Calculated properties

ReW$_2$Ba$_2$CsO$_{12}$ in C2/c by r²SCAN -> net moment 0.0 μB per atom